compound & case & method & remark & result \\
\hline
H/Ru(0001) (1 ML, fcc hollow) & surface Ru atom (bonded to 4 H and 9 Ru; 0.1 Å above the adsorbate-free surface's top heavy atom) beside intact adsorbed O3, surface concentration Γ = 0.99 nm⁻² & r2SCAN ΔSCF on r2SCAN+rVV10 geometries & at best metastable, as a reacted form is lower; a bond of the surface opens & binding energy Eb of the ruthenium 3d5/2 level with respect to the Fermi energy after calibration to one experimental line 279.98 eV; Ru 3d5/2 CLS relative to the substrate component -0.01 eV; initial-state contribution to the Ru 3d5/2 core-level shift relative to the substrate peak -0.15 eV; final-state contribution to the Ru 3d5/2 core-level shift relative to the substrate peak 0.14 eV \\
clean RuAl(110) surface & surface Ru atom (bonded to H, 6 Al and 4 Ru, and to Si of the adsorbate; 0.1 Å above the adsorbate-free surface's top heavy atom; one of 2 alike) beside reacted SiH3(NiPr2) (split into C6H15NSi (on Al and Ru) and 2 × H (on Ru)), surface concentration Γ = 1.00 nm⁻² & RPBE ΔSCF on r2SCAN+rVV10 geometries & its lab check passed, but had no case like this; its calibration, in a metal, may not carry over; other products may be lower & binding energy Eb of the ruthenium 3d5/2 level with respect to the Fermi energy after calibration to one experimental line 278.97 eV \\